Computed values

PBEsol run on rhombohedral GeSb2Se2Te2 in R-3m, rhombohedral, neutral antisite Se on the Te sublattice (Se_Te), 28-atom cell (remark: doubtful: the average over energy may be far from the value at the Fermi level itself, and can even change the other way) finished: DOS within ~0.4 eV of EF = 0.322 states/eV per atom
PBEsol run on cubic YTaW4 in F-43m, cubic, neutral Y vacancy (V_Y), 24-atom cell finished: DOS within ~0.4 eV of EF = 0.684 states/eV per atom
PBEsol run on monoclinic TiMoN2 in C2/m, monoclinic, vanadium on the Mo site (site 3 of 3), 1 in 8 finished: DOS within ~0.4 eV of EF = 0.382 states/eV per atom
PBE+D3(BJ) run on monoclinic Pb2Si4C5Ge in Cm, monoclinic finished: DOS within ~0.4 eV of EF = 0.078 states/eV per atom
PBE run on monoclinic Ge3Sn2Si3 in Cm, monoclinic finished: DOS within ~0.4 eV of EF = 0.087 states/eV per atom, E_mix (ref. Ge3Si5 and Ge3Sn5, both Cm) = 46.36 meV/atom
PBE run on monoclinic Ni3RuPt2 in C2/m, monoclinic, Cu on the Ni site (Cu_Ni) (site 1 of 2), 16.7% Cu finished: DOS within ~0.4 eV of EF = 1.433 states/eV per atom, spin polarisation near the Fermi level = -8.95 %, M_tot per cell = 1.763 μB, maximum spin magnetic moment on a single atom = 0.412 μB
PBE run on rhombohedral AuAg in R-3m, rhombohedral, neutral N interstitial defect (N_i), 32-atom cell (remark: doubtful) finished: DOS within ~0.4 eV of EF = 0.327 states/eV per atom
revTPSS run on Chevrel-phase Mo6SnS8, Se on the S site (Se_S) (3-fold site), 12.5% Se (remark: doubtful) finished: DOS within ~0.4 eV of EF = 0.467 states/eV per atom
PBEsol run on MnCoNi6 in P4/mmm finished: DOS within ~0.4 eV of EF = 1.209 states/eV per atom, spin polarisation near the Fermi level = -43.88 %, maximum spin magnetic moment on a single atom = 3.232 μB
revTPSS run on monoclinic Ni7PtGeSi3 in Pm, monoclinic finished: DOS within ~0.4 eV of EF = 0.397 states/eV per atom
PBEsol run on rhombohedral Li5Bi in R32, rhombohedral finished: DOS within ~0.4 eV of EF = 0.398 states/eV per atom
PBEsol run on B20 NiSi in P2_13, cubic, Pt on the Ni site (Pt_Ni), 1 in 16 finished: DOS within ~0.4 eV of EF = 0.369 states/eV per atom
PBE+D3(BJ) run on hexagonal TaMoS2Se2 in P-6m2, hexagonal, Cl on the S site (Cl_S), under -3% of biaxial strain in the (0001) plane (on the ordered crystal's own axes), 1 in 8 finished: DOS within ~0.4 eV of EF = 0.574 states/eV per atom
PBE run on orthorhombic TaNbAsP in Imm2, orthorhombic, Ge on the As site (Ge_As), 1 in 9 finished: DOS within ~0.4 eV of EF = 0.266 states/eV per atom
PBE run on hexagonal Hf2S in P6_3/mmc, hexagonal, Zr on the Hf site (Zr_Hf), under -0.8% of biaxial strain in the (0001) plane, 25% Zr finished: DOS within ~0.4 eV of EF = 0.465 states/eV per atom
PBEsol run on orthorhombic Ni5Au7AgIn3 in Amm2, orthorhombic, As on the In site (As_In) (next to 10 Au and 2 Ni), 1 in 6 finished: DOS within ~0.4 eV of EF = 0.650 states/eV per atom
PBE run on trigonal CaInAl2As in P3m1, trigonal, neutral Al vacancy (V_Al) (4-fold site), 30-atom cell finished: DOS within ~0.4 eV of EF = 0.350 states/eV per atom
WC run on (10-10)-oriented hcp Al surface in P6_3/mmc, hexagonal, 9.8 Å film finished: DOS within ~0.4 eV of EF = 0.460 states/eV per atom
PBEsol run on AuCu3-type YPt3, neutral antisite Pt on the Y sublattice (Pt_Y), 32-atom cell (remark: doubtful) finished: DOS within ~0.4 eV of EF = 0.770 states/eV per atom
r2SCAN run on monoclinic LiNiP2O7 in C2, monoclinic, neutral O vacancy (V_O) (site 2 of 4), 33-atom cell finished: DOS within ~0.4 eV of EF = 0.166 states/eV per atom, spin polarisation near the Fermi level = -32.39 %, M_tot per cell = 5 μB, maximum spin magnetic moment on a single atom = 1.681 μB
PBEsol run on 3R-CaSi2 in R-3m, As substituting for Si, 1 in 32 (remark: doubtful) finished: DOS within ~0.4 eV of EF = 0.260 states/eV per atom
r2SCAN run on hexagonal ZrWAlC in P-6m2, hexagonal, neutral Zr vacancy (V_Zr), 32-atom cell finished: DOS within ~0.4 eV of EF = 0.505 states/eV per atom
TPSS run on rhombohedral ZrTiN2 in R-3m, rhombohedral, neutral Ti vacancy (V_Ti), 28-atom cell finished: DOS within ~0.4 eV of EF = 0.295 states/eV per atom
PBEsol run on BaPd2As2 in P4/mmm finished: DOS within ~0.4 eV of EF = 0.509 states/eV per atom
r2SCAN run on monoclinic Ta2Nb3TiC6 in Pm, monoclinic, Cl on the C site (Cl_C) (next to 1 Nb, 4 Ta and 1 Ti), 16.7% Cl finished: DOS within ~0.4 eV of EF = 0.409 states/eV per atom
r2SCAN run on CuAl2-type Ta2Ni, Mn on the Ni site (Mn_Ni), 1 in 8 finished: DOS within ~0.4 eV of EF = 0.866 states/eV per atom
PBEsol run on C11b WSi2, Ta on the W site (Ta_W), under -3.6% of biaxial strain in the (001) plane, 1 in 9 finished: DOS within ~0.4 eV of EF = 0.185 states/eV per atom
rev-vdW-DF2 run on NbWSe4 in P-6m2, neutral Se vacancy (next to 3 Nb), 24-atom cell finished: DOS within ~0.4 eV of EF = 0.275 states/eV per atom
PBEsol run on trigonal Sn3SiGeC3 in P3m1, trigonal finished: DOS within ~0.4 eV of EF = 0.205 states/eV per atom
WC+SOC run on tetragonal W2PtCuAl8 in P4/mmm, tetragonal finished: DOS within ~0.4 eV of EF = 0.187 states/eV per atom
LAK run on orthorhombic Hf2Ti3N5 in Immm, orthorhombic finished: DOS within ~0.4 eV of EF = 0.383 states/eV per atom
r2SCAN+SOC run on orthorhombic Sn2WMoS8 in Pmm2, orthorhombic finished: DOS within ~0.4 eV of EF = 0.321 states/eV per atom